* Ag₂CdSiS₃Se [Cm], substitutional As impurity at the Se site (As_{Se}), 1 in 4: DFT-LDA (remark: doubtful: it includes the strain energy of another functional's geometry) ΔE_sub 1.37 eV
* titanium zirconium molybdenum telluride Ti₂ZrMoTe₈ [P2/m]: DFT-LDA (remark: not the ground state) electronic DOS in a window of about ±0.4 eV centered on the Fermi energy 0.633 states/eV per atom, highest spin magnetic moment among all atomic sites 0.000 μB
* intermetallic MoRh₃Zn₂ [P4/mmm], (101)-oriented surface, 10.9 Å film: WC E_vac − E_F 4.35 eV
* potassium copper telluride KCuTe [P6₃/mmc], (112̄0)-oriented surface, 8.8 Å film: DFT-LDA (remark: doubtful: it includes the strain energy of another functional's geometry) surface formation energy 0.53 J m-2